We ran rVV10 on Mo<sub>2</sub>TiS<sub>5</sub>Se (Cm) (lattice parameters set to Hf<sub>2</sub>TiS<sub>5</sub>Se values) and found that its lowest ω<sub>opt</sub>(Γ) (< 0 if imaginary) is -25.67 cm-1. We ran PBEsol on Y2CuZnAs2O2 (P-4m2) and found that its lowest ω<sub>opt</sub>(Γ) (< 0 if imaginary) is 63.36 cm-1.